{"formula": "In2VF6", "sg": "C2/m", "case": "spins alternating (010) planes", "xc": "BLYP", "highest spin magnetic moment among all atomic sites [μ_B]": 0.994}
{"formula": "BiNi2GaO6", "sg": "#146", "case": "-1.2% (11-20) biaxial strain", "xc": "HSE06", "highest spin magnetic moment among all atomic sites [μ_B]": 1.696, "E(ε) − E(0) [meV per atom]": 2.460, "average of the two in-plane principal stresses (tension taken as positive) [GPa]": -3.170}
{"formula": "CrSI", "sg": "#59", "xc": "LDA (VWN)+U", "highest spin magnetic moment among all atomic sites [μ_B]": 2.962}
{"formula": "wolframite-type manganese molybdate", "xc": "LC-ωPBE", "highest spin magnetic moment among all atomic sites [μ_B]": 4.543}